Simulation summary

| compound | space group | case | method | remark | extrinsic diffusion activation energy (fixed vacancy concentration) [eV] |
|---|---|---|---|---|---|
| diniobium nitride (Nb₂N) | P3̄1m, No. 162 | vacancy-mediated migration of Zr, substitutional on the Nb site, paired with V_Nb | optB86b-vdW on r2SCAN geometries | the same calculation in r2SCAN missed its lab check | 3.06 |
| rhodium silicide (RhSi) | Pnma, No. 62 | vacancy-mediated migration of Mn, Rh sublattice, paired with V_Rh, lattice parameters b < a < c | RPBE on r2SCAN geometries | the same calculation in r2SCAN missed its lab check; an upper bound | 2.45 |
| rhodium aluminide (RhAl) | Pm3̄m, No. 221 | vacancy-mediated migration of Pt, substitutional on the Al site, paired with V_Al | optB86b-vdW on r2SCAN geometries | the same calculation in r2SCAN missed its lab check; an upper bound | 2.48 |
| niobium nitride Nb₄N₃ | I4/mmm, No. 139 | vacancy-mediated migration of Au, substitutional on the Nb site, paired with V_Nb | optB86b-vdW on r2SCAN geometries | the same calculation in r2SCAN missed its lab check | 3.05 |
| zirconium carbide (ZrC) | Fm3̄m, No. 225 | vacancy-mediated migration of Hf, substitutional on the Zr site, paired with V_Zr | optB86b-vdW on r2SCAN geometries | the same calculation in r2SCAN missed its lab check; a lower resting form isn't counted; a lower path may be missing | 4.86 |
| niobium trialuminide (NbAl₃) | I4/mmm, No. 139 | vacancy-mediated migration of Hf, substitutional on the Al site, paired with V_Al | RPBE on r2SCAN geometries | the same calculation in r2SCAN missed its lab check; an upper bound | 1.01 |
| molybdenum disilicide (MoSi₂) | I4/mmm, No. 139 | vacancy-mediated migration of Ir, starting from Ir_Si + V_Si, lowest-energy pair with Ir moved to the Mo site | RPBE on r2SCAN geometries | the same calculation in r2SCAN missed its lab check; may not be converged with the cell's size; an upper bound | 0.07 |
| hafnium carbide (HfC) | Fm3̄m, No. 225 | vacancy-mediated migration of Li, substitutional on the Hf site, paired with V_Hf | PBEsol on r2SCAN geometries | the same calculation in r2SCAN missed its lab check | 2.16 |
| MoP | P-6m2 | Ag migration by the vacancy mechanism, on P's site, paired with a vacancy of P | RPBE on r2SCAN geometries | the same calculation in r2SCAN missed its lab check | 1.62 |
| ruthenium monosilicide (RuSi) | Pm3̄m, No. 221 | vacancy-mediated migration of Ta, substitutional on the Si site, paired with V_Si | r2SCAN meta-GGA | this method missed its lab check; may not be converged with the cell's size | 4.33 |
| niobium disilicide (NbSi₂) | P6₂22, No. 180 | vacancy-mediated migration of Fe, substitutional on the Nb site, paired with V_Nb | PBEsol on r2SCAN geometries | the same calculation in r2SCAN missed its lab check; an upper bound | 4.59 |
| IrSi | Pnma | Al migration by the vacancy mechanism, on Si's site, paired with a vacancy of Si, axes b < a < c | optB86b-vdW on r2SCAN geometries | the same calculation in r2SCAN missed its lab check | 1.02 |
| TiTaN2 | I41/amd | Sb migration by the vacancy mechanism, an ordered alloy, on N's site, paired with a vacancy of N | RPBE on r2SCAN geometries | the same calculation in r2SCAN missed its lab check | 1.74 |
| TiC | Fm-3m | Pd migration by the vacancy mechanism, on C's site, paired with a vacancy of C | optB86b-vdW on r2SCAN geometries | the same calculation in r2SCAN missed its lab check | 2.58 |
| RuTi intermetallic | Pm3̄m, No. 221 | vacancy-mediated migration of Nb, substitutional on the Ti site, paired with V_Ti | r2SCAN meta-GGA | this method missed its lab check | 2.83 |
| Ta2N | P-31m | Ca migration by the vacancy mechanism, on Ta's site, paired with a vacancy of Ta | RPBE on r2SCAN geometries | the same calculation in r2SCAN missed its lab check | 3.46 |